Computed values

DFT-r2SCAN predicts that an O atom (bonded to 2 In, 1 Ga and 1 Zn; to 2 In and 1 Ga without the defect; 3.72 Å from the defect) at interstitial H (charge -1; as a hydroxyl; nearest metals Zn at 2.5 Å, Ga at 2.7 Å, Zn at 2.7 Å, In at 2.9 Å and In at 2.9 Å) in amorphous In-Ga-Zn-O (In:Ga:Zn = 2:1:3) (remark: such values missed their lab check; a learned potential made the glass; it may ionize in a larger cell; metals trap two of the electrons, and in HSE06 such forms are almost never as stable as charge +1; includes a lasting rearrangement of the glass) has an oxygen-17 quadrupolar coupling C_Q of 3.67 MHz and an EFG tensor asymmetry of 0.72.
LC-ωPBE-D3(BJ)/SMD//B3LYP-D4 predicts that B-O bond cleavage in the borosilicate glass cluster model BF2-OSi(OH)3 by HF together with HCl in aqueous solution (microsolvated by 3 additional H2O, c(preassociated etchant) = 1 mol/L, associative path) (remark: this method missed its lab check; rough, as its top isn't a saddle) has an overall free-energy barrier ΔG‡ (25 °C, largest climb from the reactants or any earlier minimum) of 71.7 kJ mol⁻¹ and a log10 of the reaction rate per bond in 1/s from the Eyring equation at 25 °C with the preassociated etchant complex at 1 M of 0.2.
DFT-r2SCAN gives an O atom (bonded to 1 In and 3 Zn; to 2 In and 2 Zn without the defect; 2.79 Å from the defect) at an O vacancy with one H 4.0 Å away (charge -1; as H on metal; the missing O was bonded to 4 Zn; the metals nearest to the vacant site are In at 1.9 Å, Zn at 2.0 Å, Zn at 2.0 Å, Zn at 2.0 Å and In at 3.2 Å) in amorphous In-Zn-O with In:Zn = 1:5 (remark: not checked against measurements; a learned potential made the glass; it may ionize in a larger cell; metals trap two of the electrons, and in HSE06 such forms are almost never as stable as charge +1; without the cell's charged background, about 0.2 eV higher per unit of positive charge; with the core hole its sign may differ) an initial-state O 1s core-level shift (CLS) from the mean O binding energy in the defect-free film of -0.19 eV and an initial-state O 1s core-level shift (CLS) from the same atom's binding energy in the pristine structure of -0.10 eV.
ωB97M-V//r²SCAN+rVV10 gives the etch reaction SrF2(s) + 2 C2H6(g) → Sr(C2H5)2(g) + 2 HF(g) of SrF2 bulk phase [Fm-3m] (remark: only r2SCAN+rVV10 has a lab check's verdict) an energy of the overall reaction per atom removed of 10.40 eV.
r²SCAN+rVV10 predicts that polar orthorhombic (Pca21) ZrO2 with Sr on 6.25% of the cation sites and compensating vacancies on 3.12% of the O sites (clamped to the polar phase's (111) plane at +2% biaxial strain, in its own lowest orientation, one quasi-random Zr30Sr2O62 cell) (remark: not checked against measurements; the best-oriented polar phase is strongly distorted) has an E_rel (reference: monoclinic film) of -22.5 meV per formula unit.
ωB97X-D3(BJ) gives the product complex for the gas-phase ligand-exchange reaction RuH(O)F3 + SiH4 → RuH2(O)F2 + SiH3F (2S+1 = 1) a Hirshfeld partial charge summed over the first reactant's atoms of -0.17 e.
DD-PBE0 on HSE06 geometries gives the boron–vacancy complex (BMg–VMg) in MgO (charge 0, spin 1/2, about Cs symmetry, nucleus: O with 6 Mg at 2.08 to 2.14 Å, 2.93 Å from the atom with the most spin, mean of 2 alike) (remark: HSE06, which gave the structure, may spread the hole too far) an a_iso(¹⁷O) of -2.44 MHz, an anisotropic part b of the ¹⁷O hyperfine interaction (A∥ = a_iso + 2b) of -4.24 MHz, a nuclear quadrupole coupling constant of ¹⁷O of -0.62 MHz and an atomic spin population (Voronoi partitioning) of 0.022 electrons.
LAK ΔSCF on r²SCAN geometries gives a Hf atom (bonded to 6 O at 1.98 to 2.69 Å and 1 F at 2.13 Å; bonded to the added F; 3.0 Å into the monoclinic HfO2(010) from the electrode's outer plane) at interstitial F (1.9 Å into the monoclinic HfO2(010) from the electrode's outer plane) in a stack of monoclinic HfO2(010) between Pt(111) electrodes (remark: atoms' shifts narrowly missed their lab check; one small model of the interface; the oxide's binding energies are probably too high) a Fermi-referenced Hf 4f binding energy of the solid minus the vacuum-referenced value for HfF4 gas of -8.89 eV.
DFT-r2SCAN gives interstitial Fe in TiSi [Pnma] a QTAIM atomic charge q(Fe) of -0.91 e, a μ(Fe) of 0.84 μB, a relaxation volume of 14.3 Å^3, a minimum Fe-Ti distance of 2.26 Å and a minimum Fe-Si distance of 2.29 Å.
HSE06 at r²SCAN's lattice predicts that the vacancy–hydrogen complex (V_O–H_i) in wurtzite BeO (charge -3, C1 symmetry, local vibrational mode: the 3rd highest of 3, a bend or wag of H across its bonds to Be and Be) has a vibrational wavenumber in the harmonic approximation using a cell with 104 sites and a single k point of 1148 cm^-1.
rev-vdW-DF2 predicts that the conversion of adsorbed CH3CH(CH3)OH to adsorbed CH3CH(CH3)O plus adsorbed hydrogen on Ir(111) covered beforehand by 1.9 hfac per nm² (1.61 nm² cell, hfac: hexafluoroacetylacetonate) (remark: this method missed its lab check on clean surfaces' barriers) has a transition-state energy relative to the adsorbed reactant of 0.87 eV.
HSE06 on r²SCAN geometries gives an H atom (neighbours Ga at 1.67 Å (which has 4 O), Zn at 1.77 Å (3 O); nearest O at 2.93 and 2.95 Å) at an O vacancy holding two H (charge +2; as one H on metal and a hydroxyl; the missing O was bonded to 1 In, 1 Ga and 1 Zn; nearest metals Zn at 1.9 Å, Ga at 2.1 Å, In at 2.9 Å, Ga at 3.3 Å and Ga at 3.3 Å) in amorphous In-Ga-Zn-O (In:Ga:Zn = 1:2:1) (remark: such values missed their lab check, which had only other elements; a learned potential made the glass) a C_Q(²H) of 0.072 MHz and an EFG tensor asymmetry of 0.27.
DFT-r2SCAN gives ZnO:Ce (P6₃mc) with [Ce] = 8.8×10²⁰ cm⁻³ (2.08% of Zn sites) (periodic array of neutral dopants, at the undoped r2SCAN lattice, a competing form, site symmetry 3m) (remark: not checked against measurements) an energy relative to the preferred form with site symmetry m of 0.21 eV, a mean Ce nearest-neighbour bond length of 2.212 Å, a shortest bond length around Ce of 2.201 Å, a maximum nearest-neighbour distance of Ce of 2.247 Å, a distance of Ce from the ideal lattice position of 0.09 Å and a total magnetization per dopant atom of 0.84 μB.
PBEsol ΔSCF on HSE06 geometries gives an O atom (bonded to 2 Hf at 1.89 to 2.06 Å with an angle of 132°; 3.4 Å from the defect's centre; 3.2 Å into the amorphous HfO2 from the SiO2/HfO2 interface nearest the channel's lower face) at interstitial H (charge -1; 3.7 Å into the amorphous HfO2 from the SiO2/HfO2 interface nearest the channel's lower face) in a stack of HfO2/SiO2 on a (110)-oriented silicon substrate (remark: atoms' shifts narrowly missed their lab check; one small model of the interface; includes a wider rearrangement of the stack; includes this model's interface dipole) an O 1s core-electron binding energy (CEBE) minus its mean inside the amorphous SiO2 on the channel's top face without the defect of -2.62 eV, a ground-state part of the O 1s core-level binding-energy shift vs. the average line in defect-free a-SiO2 on the channel's upper face of -1.36 eV and an O 1s shift, final-state (screening) part, relative to the mean line inside the defect-free amorphous SiO2 on the upper face of the channel of -1.26 eV.
r²SCAN+rVV10 predicts that one Ne atom in amorphous Ta2O5 (at one cell's lowest site, centred 2.82 Å from the nearest atom of the undisturbed glass, closest contact Ne to O 2.83 Å, at rest) (remark: a learned potential made the glass) has a harmonic wavenumber ν̃ of the highest-frequency guest mode in a rigid glass matrix of 120 cm^-1, a 2nd highest harmonic eigenfrequency of the guest with the glass immobilised of 80 cm^-1 and a 3rd highest harmonic frequency from the guest-only partial Hessian of 50 cm^-1.
B2GP-PLYP-D3(BJ)//ωB97X-D3(BJ) predicts that the gas-phase dissociative electron attachment e⁻ + LaCp2Br → LaCpBr⁻ + Cp (remark: not checked against measurements) has a thermodynamic threshold (T = 0 K) of 3.81 eV.
r²SCAN-D4/SMD//B3LYP-D4 predicts that Si–O bond cleavage in the silicon oxynitride cluster model Si(NH2)2(OH)-OSiH3 by H3PO4 together with H3O⁺ in aqueous solution (microsolvated by 3 additional H2O, c(preassociated etchant) = 1 mol/L, associative path) (remark: this method missed its lab check; in ωB97M-V/SMD it lies below a neighboring minimum, so is no barrier from that side) has a ΔG_TS4 relative to the sum of the isolated reactants (H transfer, T = 25 °C) of -38.1 kJ mol⁻¹, a Gibbs energy of the sixth transition state relative to the separated reactants, H transfer, 25 °C of -85.3 kJ mol⁻¹ and a Gibbs free energy of TS7 relative to the free reactants at 25 °C (H transfer) of -67.1 kJ mol⁻¹.
r²SCAN+rVV10 gives Ge(100)-(2×1), with one H on each dimer atom, after adsorbing 0.8 HCl per nm² (1.28 nm² cell) (remark: a rebuilt layer, which a real surface needn't reach; this method missed its lab check on level shifts) a highest occupied energy level in the top half of the slab with respect to vacuum of -5.24 eV and an E_LUMO − E_vac for the upper half of the slab of -3.69 eV.
optB88-vdW//rev-vdW-DF2 predicts that the reaction CH2CH* → CH2* + CH* on Hf/N-terminated HfN(100) (remark: the same calculation in rev-vdW-DF2 missed its lab check) has a transition-state energy relative to the adsorbed reactant of 1.97 eV.
HISS predicts that a near-interface Ga vacancy, SiO2 on the polar faces of Al0.25Ga0.75N (1.2 Å inside Al0.25Ga0.75N from its N-polar (000-1) interface with SiO2 (interface 2), bonded to 4 N) (remark: one site in one model; a metastable level in HSE06; the defect moves or rebonds away from this site; includes a wider rearrangement of the stack; not converged with the cell's size; the same calculation in HSE06 missed its lab check) has a +2/-1 CTL relative to the Al0.25Ga0.75N VBM of 2.31 eV and a 0/-1 CTL relative to the Al0.25Ga0.75N VBM of 2.25 eV.
ωB97M-V//ωB97X-D3(BJ) gives the gas-phase ligand-exchange reaction NiCl2 + In(CH3)3 → Ni(CH3)Cl + In(CH3)2Cl (remark: not checked against measurements) a H(products) − H(reactants) at 298 K of -4.4 kJ mol⁻¹, a reaction free energy ΔG at 100 °C and 1 bar of -10.4 kJ mol⁻¹, a reaction free energy ΔG at 200 °C and 1 bar of -12.3 kJ mol⁻¹, a reaction free energy ΔG at 300 °C and 1 bar of -14.2 kJ mol⁻¹ and a reaction free energy ΔG at 400 °C and 1 bar of -16.1 kJ mol⁻¹.
DFT-HSE06 gives the germanium–oxygen complex (Ge_Al–O_i) in alpha-Al2O3 [#167] (charge 0, spin 1/2, about C1 symmetry, nucleus: Ge with 6 O at 1.83 to 2.03 Å, part of the defect, 2.77 Å from the atom with the most spin) (remark: this charge is never the stable one; the isotropic part lacks core polarization) a ⁷³Ge isotropic HF parameter a of 8.64 MHz and a ⁷³Ge axial hyperfine parameter b (defined by A∥ = a + 2b) of 0.22 MHz.
ωB97M-V//r²SCAN+rVV10 predicts that the reaction O-Ti(NMe2)3* + H2O → O-Ti(NMe2)2(OH)* + HNMe2 (co-reactant's ligand exchange; following O-H* + Ti(NMe2)4 → O-Ti(NMe2)3* + HNMe2; the grafted Ti is bonded to one O and one OH of the surface) on hydroxylated h-La2O3(0001) with 10.0 OH/nm² (1.20 nm² surface cell) (remark: r2SCAN+rVV10 missed its lab check on barriers; the barrier may be largely the molecule's release from another site) has a surface reaction barrier from the adsorbed reactant, E_act of 0.26 eV, a transition-state energy relative to the separated reactants of -0.42 eV, a reverse barrier from the adsorbed products of 0.39 eV and an overall reaction barrier, maximum energy rise from any state to a subsequent state, including product desorption of 0.26 eV.
HSE06 ΔSCF on r²SCAN+rVV10 geometries gives a surface F atom (bonded to 3 Zn; 1.2 Å below the adsorbate-free surface's top heavy atom) beside reacted ClF3 (split into ClF2 (on O and Zn) and F (on Zn)) on fluorinated w-ZnO(10-10), 11.9 F nm⁻² (θ = 0.75 nm⁻²) (remark: its lab check passed, but had no case like this; the surface is metastable, as it has a lower form; other products may be lower) a F 1s core-level binding energy (CLBE, from the surface's pre-adsorption vacuum level, aligned to one measured peak) of 691.38 eV.
HISS predicts that substitutional vanadium on the gallium site in beta-Ga2O3 (Ga site surrounded by 6 O atoms averaging 2.00 Å away, m_tot(q = +2) = 0 μB, m_tot(q = +1) = 1 μB, q = +2 not in its ground-state configuration) (remark: such barriers missed their lab check, and real ones can be far lower) has an activation barrier for capture of an electron at charge +2, Marcus model of 1.59 eV.
DFT-r2SCAN gives decohesion between adjacent (111) planes in PbS [#225] (complementary Pb- and S-terminated surfaces, initial interplanar distance 1.73 Å at the cleavage plane) a largest site magnetic moment with the two halves pulled rigidly apart by 1.9 Å of 0.08 μB, a largest site magnetic moment with the two halves pulled rigidly apart by 2.6 Å of 0.15 μB and a largest site magnetic moment with the two halves pulled rigidly apart by 3.6 Å of 0.18 μB.
DFT-HSE06 predicts that a Si vacancy near the interface of nitrided SiO2 on Si(110) (8.4 Å on the Si side of interface 1, site bonded to 4 Si atoms) (remark: one site in one model; this method missed its lab check) has an isotropic 29Si hyperfine splitting constant of the atom bearing the most spin density, in the -1 charge state of -356.0 MHz.
PBEsol on r²SCAN geometries predicts that yttrium diffusion via vacancies in RhAl [#221] (substituting for Rh, as a complex with a vacant Rh site) (remark: the same calculation in r2SCAN missed its lab check; may not be converged with the cell's size; an upper bound) has an activation energy for diffusion with a frozen-in vacancy concentration of 3.34 eV.
r²SCAN on r²SCAN+rVV10 geometries predicts that a surface Ta atom (bonded to H and 10 Ta; level with the adsorbate-free surface's top heavy atom; one of 2 alike) beside the adsorbed product of the step SiH4 → SiH3* + H* on bare Ta(110) (coverage 0.81 per nm²) (remark: the product may have lower forms) has a ground-state q_Bader(Ta) of 0.09 e, a net Bader charge of the core-ionized tantalum atom, core-hole charge included of -0.62 e and an initial-state Ta 4f7/2 CLS range over like atoms (max − min) of 0.25 eV.
HISS + transition-state theory with r²SCAN prefactors predicts that interstitial H in amorphous In-Zn-O with an In/Zn atomic ratio of 5/1 (simulation cell of 174 atoms, sample ID 4) (remark: a learned potential made the glass; the activation energy is too high, to judge by measurements) has a log10 of the pre-exponential factor of the diffusion coefficient in cm²/s, q = +1, from 100 to 400 °C of -0.5.
DFT-r2SCAN predicts that an In atom (bonded to 6 O; to 5 O without the defect; 3.56 Å from the defect) at an O vacancy with one H 2.5 Å away (charge -1; as H on metal; the missing O was bonded to 3 In; the metals nearest to the vacant site are In at 1.9 Å, In at 2.2 Å, In at 2.4 Å, In at 2.5 Å and Ga at 3.6 Å) in amorphous In-Ga-Zn-O (In:Ga:Zn = 5:1:6) (remark: not checked against measurements; a learned potential made the glass; it may ionize in a larger cell; metals trap two of the electrons, and in HSE06 such forms are almost never as stable as charge +1; includes a lasting rearrangement of the glass; without the cell's charged background, about 0.2 eV higher per unit of positive charge; with the core hole its sign may differ) has an initial-state In 1s core-level shift (CLS) from the mean In binding energy in the defect-free film of -0.23 eV and an initial-state In 1s core-level shift (CLS) from the same atom's binding energy in the pristine structure of -0.42 eV.
r²SCAN ΔSCF on r²SCAN+rVV10 geometries gives a Si atom (bonded to 2 H and 2 N) of intact adsorbed SiH2(NHtBu)2 on SiO2 (amorphous, dried, strained and exposed Si, free OH: 1.4/nm²) (θ = 0.69 nm⁻²) (remark: not checked against measurements; one small patch, and a learned potential made the glass; the surface is metastable, as it has a lower form) a core-level Si 2p3/2 binding-energy shift (relative to Si bonded to 2 H and 2 N in gaseous SiH2(NHtBu)2) of 1.54 eV, an initial-state part of the Si 2p3/2 shift (relative to Si bonded to 2 H and 2 N in gaseous SiH2(NHtBu)2) of 2.30 eV and a final-state (screening) part of the Si 2p3/2 shift (relative to Si bonded to 2 H and 2 N in gaseous SiH2(NHtBu)2) of -0.76 eV.